[r2SCAN] amorphous InGaZnO4, O atom (bonded to 3 In; 2.46 Å from the defect) at an O vacancy (charge +2; the missing O was bonded to 3 In and 1 Ga; nearest metals In at 2.1 Å, Ga at 2.3 Å, In at 2.5 Å, In at 3.0 Å and Ga at 3.3 Å) (remark: not checked against measurements; a learned potential made the glass; includes a lasting rearrangement of the glass; without the cell's charged background, about 0.2 eV higher per unit of positive charge; with the core hole its sign may differ): O 1s XPS binding energy shift (initial-state approximation) referenced to the mean of all O sites in the defect-free film = 0.24 eV, initial-state chemical shift of the O 1s XPS binding energy from the same atom's defect-free value = 0.67 eV
[PBEsol] Ru in P6_3/mmc, No. 194, atomic F_ads on the (0001) face, F at a mid-terrace hcp site, coordinated to 3 terrace Ru atoms, one F every 8.1 Å along the step direction, B-type step (close-packed, triangular microfacet), unreconstructed stepped (01-19) surface with alternating A/B steps and terraces averaging 10.5 Å wide (remark: converged only to about 0.04 eV): change in work function (Φ − Φ_clean) = 0.06 eV